crystal; space group; case; method; result; expt.
ScIn5B2N8; P3m1; -; HSE06; "computed direct gap Eg,dir 1.213 eV; harmonic mean of the directional hole effective masses 0.455 m_e"; -
C2Cl4N3As; Cmcm; -; r2SCAN+D3(BJ); computed direct gap Eg,dir 3.304 eV; -
GaSCl; Amm2; (001)-plane biaxial strain: +1.5%; HSE12; computed direct gap Eg,dir 4.679 eV; -
Ti3Ru3C4; P3m1; -; HSE06; computed direct gap Eg,dir 0.643 eV; -
Cs2CdSe2; Ibam; constrained to the Cs2CdS2 lattice; r2SCAN; computed direct gap Eg,dir 2.818 eV; -
chalcopyrite ZnSiP2; I-42d; -; PBEsol; computed direct gap Eg,dir 1.167 eV; smallest direct gap = 2.96 eV (chalcopyrite, 298 K, at Gamma)
SnSi5C6; R3; -1% uniaxial strain along [0001]; HSE06@PBE; computed direct gap Eg,dir 3.667 eV; -
Sc4SSeTe4; Cm; -; optB88-vdW; computed direct gap Eg,dir 0.684 eV; -
C12H4I4Se2S4; P-1; under an applied pressure of 2 GPa; ωB97X; computed direct gap Eg,dir 3.635 eV; -
Ag2HfS2Se; C2/m; uniaxial [010] strain of +2%; mTASK; computed direct gap Eg,dir 2.084 eV; -
C8H6Br2N2; Pca21; -; rVV10; computed direct gap Eg,dir 2.758 eV; -
C4F6; R-3m; (0001)-plane biaxial strain: +1%; PBEsol+D3(BJ); computed direct gap Eg,dir 5.611 eV; -